Computed values

transition-state theory on rev-vdW-DF2//r2SCAN+rVV10 gives the reaction Hf(NO3)4 → HfN4O12* (with its ring open) at a full inhibitor layer of butanethiol (bound by BuSH → C4H9* + S* + ½ H2; 2.7 per nm²) on clean W(110) (surface cell area 1.48 nm², p = 10 Pa) (remark: not checked against measurements; a product has no bond to the surface, and might desorb; an upper limit; its electronic state is in doubt; other bonds change too; the adsorbed precursor is ionized, so this holds only at about one per cell; with estimated vibrations) a log10 of the net rate per site in s⁻¹ at 150 °C, ignoring competing reactions of 4.1, a log10 of the net rate per site in s⁻¹ at 250 °C, ignoring competing reactions of 4.0 and a log10 of the net rate per site in s⁻¹ at 350 °C, ignoring competing reactions of 4.0. r2SCAN predicts that 3C-SiC (F-43m) at a substitutional N doping level of 4.5×10²⁰/cm³ (0.926% of Si sites) (neutral dopants in a periodic supercell, lattice constants fixed at the undoped r2SCAN values, 3m site symmetry) (remark: not checked against measurements) has a ⟨Δa/a⟩ expected on full cell relaxation of -0.081 %, a linear lattice strain per unit dopant concentration of -1.80 Å^3 and a calculated bandgap shift caused solely by the dopants' lattice strain of -0.002 eV. PBEsol gives a single Ru adatom on a pseudomorphic two-layer Rh film on Ru(0001) (remark: functionals disagree on its spin; the added element's arrangement is assumed) a nearest Rh neighbor distance at the minimum-energy binding site of 2.33 angstrom, an adatom height at the lowest-energy site, relative to the outermost atom of the clean surface of 1.61 angstrom, a QTAIM (Bader) charge at the minimum-energy site of 0.18 e, an adatom local spin magnetic moment, magnitude, by Hirshfeld analysis at the energetically most favorable site of 0.00 Bohr magnetons and a ΔE_hcp-fcc of -0.274 eV. scalar-relativistic Hartree-Fock predicts that a free pair of neutral lithium and zinc atoms (zero of energy at infinitely separated atoms, lowest electronic state obtained) (remark: not checked against measurements) has a pair potential V(r) at r = 1.3 Å of 7.828 eV, a pair potential V(r) at r = 1.4 Å of 5.972 eV, a pair potential V(r) at r = 1.5 Å of 4.601 eV, a pair potential V(r) at r = 1.6 Å of 3.573 eV, a pair potential V(r) at r = 1.8 Å of 2.224 eV and a pair potential V(r) at r = 2 Å of 1.317 eV. PBEsol predicts that diffusion of germanium atoms along the Σ9 coincidence-site-lattice symmetric tilt boundary (221)[1-10] in fcc gold (remark: the same calculation in r2SCAN missed its lab check) has an activation energy for migration of the Ge–vacancy pair on Au sites along [1-10] of 0.24 eV, an activation energy for migration of the Ge–vacancy pair on Au sites along [11-4] of 0.37 eV and a migration activation energy E_m of interstitial(cy) Ge parallel to [1-10] of 0.45 eV. PBEsol gives adsorbed atomic S on the (111) surface of Ag in Fm-3m (unreconstructed, with the B step (close-packed, with a triangular microfacet), on the vicinal (332) surface with terraces 13.2 Å wide, one S per 8.6 Å of step, with S in the terrace's middle, in an fcc hollow, bonded to 3 Ag of the terrace) (remark: converged only to about 0.04 eV) a work function minus that of the bare surface of 0.26 eV. r2SCAN+rVV10//rev-vdW-DF2 predicts that HCN* → CH* + N* on the Si-terminated (10-11) surface of hexagonal MoSi2 (remark: not checked against measurements) has a reaction energy E_rxn, non-interacting separate adsorbates of 0.18 eV. DD-r2SCAN gives a complex of Al incorporated on the Zn sublattice and a Zn monovacancy in wurtzite zinc(II) oxide (ground-state configuration in each charge state) (remark: its two charges lie on unlike sites or axes; not checked against measurements) an E(+/0) - E_VBM of 0.89 eV, a pressure coefficient of the (+1/0) charge transition level with respect to the valence band edge of -19 meV/GPa and a pressure coefficient of E_C − ε(+1/0) of 35 meV/GPa. DD-PBE0 on HSE06 geometries gives Si incorporated on the N sublattice in wurtzite aluminum nitride in No. 186 (charge state +1, S = 1, approximately Cs symmetry) a summed spin population Σρ(Al) of 0.46 electrons, a summed spin population Σρ(N) of 0.58 electrons and a summed spin population Σρ(Si) of 0.96 electrons. optB88-vdW//rev-vdW-DF2 gives the reaction cyclo[CH(Si)CHCHCHCH]* → (Cp)* + Si* on Si-terminated TiSi(210) (axes b < c < a) (remark: not checked against measurements) a reaction energy E_rxn, non-interacting separate adsorbates of -0.69 eV. HSE06 on r2SCAN geometries predicts that a Ga atom (bonded to 4 O at 1.82 to 1.90 Å) in amorphous In-Ga oxide (In:Ga = 2:1) (defect-free, quenched sample 2) (remark: such values missed their lab check; a learned potential made the glass) has a ⁷¹Ga quadrupole coupling constant (C_Q) of 16.9 MHz. ωB97X-D3(BJ) predicts that gaseous TiF3(NMe2) (name: (dimethylamido)trifluorotitanium) has a q_Hirshfeld(Ti) of 0.70 e, a minimum Hirshfeld charge on a single F atom of -0.25 e, a maximum Hirshfeld partial charge among the F atoms of -0.23 e and a sum of Hirshfeld atomic charges in the dimethylamido ligand of 0.04 e. rev-vdW-DF2 predicts that the elementary step C2H2_ad → 2 CH_ad on Rh(111) with an O precoverage of 11.9 × 10¹⁴ atoms/cm² (cell cross-section 1.01 nm^2) (remark: not checked against measurements; the layer rearranges into a higher form than its reference, and a lower one may exist) has a reaction energy E_rxn, non-interacting separate adsorbates of 0.09 eV. PBEsol ΔSCF on r2SCAN+rVV10 geometries predicts that a surface O atom (bonded to Al, and to Mo of the adsorbate; 0.6 Å above the adsorbate-free surface's top heavy atom) beside the adsorbed product of the step O-H* + MoCl5 → O-MoCl4* + HCl on hydroxyl-terminated α-Al2O3(0001) at a bridging OH coverage of 15.3 nm⁻² (θ = 0.73 nm⁻²) (remark: its lab check passed, but had no case like this; the product may have lower forms) has a BE(O 1s) relative to E_vac of the surface prior to adsorption (single-line experimental calibration) of 536.08 eV and an O 1s chemical shift referenced to the substrate's own O 1s line of 1.74 eV. r2SCAN gives an In atom (neighbours O at 2.16, 2.18, 2.21, 2.26, 2.35 and 2.39 Å; nearest metal Ga at 3.12 Å; 2.72 Å from the defect) at interstitial H (charge +1; as a hydroxyl; nearest metals Zn at 2.5 Å, Zn at 2.5 Å, In at 2.6 Å, Zn at 2.7 Å and In at 2.7 Å) in amorphous In-Ga-Zn oxide (In:Ga:Zn = 1:1:4) (remark: not checked against measurements; a learned potential made the glass; includes a lasting rearrangement of the glass; without the cell's charged background, about 0.2 eV higher per unit of positive charge; with the core hole its sign may differ) an initial-state In 1s core-level binding energy shift relative to the In average in the defect-free film of 0.75 eV and an In 1s binding energy shift without final-state effects, relative to the same atom in the absence of the defect of 0.36 eV. PBE0-D3(BJ) on r2SCAN+rVV10 geometries predicts that one H2 molecule in a-Al2SiO5 (site of lowest insertion energy in one supercell, nearest atom of the unperturbed glass 2.37 Å from its center, tightest contact H–O 2.27 Å) (remark: not checked against measurements; a learned potential made the glass) has an E_sol (vs. free gas, < 0 if bound) of -0.22 eV.